CsRb₃H₄Se₄ (P1); r2SCAN meta-GGA; lowest zone-center optical phonon frequency (negative if imaginary): 26.11 1/cm; average ε∞: 2.855; directionally averaged long-wavelength refractive index: 1.690